formula; space group; method; ΔE(VB1–VB2) [eV]
K2In2Sb2O; C2/m; r²SCAN+rVV10; 0.17